First-principles data

Q: What does HISS give for an O vacancy with added F near the interface of amorphous Al2O3 on β-Ga2O3(-201) (1.1 Å into the β-Ga2O3 from interface 1) (remark: one site in one model; shallow levels aren't counted)?
A: The stable charge across the gap of β-Ga2O3 is 1 e.